[r2SCAN] low-density a-InGaZnO₄ model with ρ = 4.75 g·cm⁻³, Ga atom (bonded to 4 O; 2.95 Å from the defect) at interstitial H (charge -1; as a hydroxyl; nearest metals Ga at 2.4 Å, Zn at 2.7 Å, In at 2.7 Å, In at 2.9 Å and Ga at 2.9 Å) (remark: not checked against measurements; a learned potential made the glass; it may ionize in a larger cell; metals trap two of the electrons, and in HSE06 such forms are almost never as stable as charge +1; without the cell's charged background, about 0.2 eV higher per unit of positive charge; with the core hole its sign may differ): initial-state Ga 1s binding-energy shift (relative to its element's mean in the defect-free film) = -0.04 eV, initial-state Ga 1s binding-energy shift (relative to the same atom without the defect) = -0.19 eV